Crystal & System & Theory & Remark & Result \\
\hline
wurtzite gallium(III) nitride & Be–Be complex (Be$_\text{Ga}$–Be$_\text{i}$), charge-state-specific ground-state geometry & HSE & not checked against measurements & change in formation energy at a hydrostatic volume change of -1.5% (charge +1, Fermi level at the valence band top) -37 meV; change in formation energy at a hydrostatic volume change of +1.5% (charge +1, Fermi level at the valence band top) 33 meV; change in formation energy at -2% biaxial strain in the (001) plane (charge +1, Fermi level at the valence band top) -40 meV; change in formation energy at +2% biaxial strain in the (001) plane (charge +1, Fermi level at the valence band top) 153 meV; change in formation energy at -1% strain under uniaxial stress along [100] in the most favourable orientation (charge +1, Fermi level at the valence band top) 7 meV; change in formation energy at +1% strain under uniaxial stress along [100] in the most favourable orientation (charge +1, Fermi level at the valence band top) 27 meV \\
gas-phase protolysis Pt(CH3O)(CH3)(cod) + CH3OH → Pt(CH3O)2(cod) + CH4 & cod: 1,5-cyclooctadiene & transition-state theory with Eckart tunneling on PBE0-D3(BJ)//ωB97X-D3(BJ) & the same calculation in ωB97M-V missed its lab check on rates & log10 of the rate constant in cm³ molecule⁻¹ s⁻¹ (100 °C, high-pressure limit) -36.2; log10 of the rate constant in cm³ molecule⁻¹ s⁻¹ (200 °C, high-pressure limit) -31.9; log10 of the rate constant in cm³ molecule⁻¹ s⁻¹ (300 °C, high-pressure limit) -29.0; log10 of the rate constant in cm³ molecule⁻¹ s⁻¹ (400 °C, high-pressure limit) -26.9 \\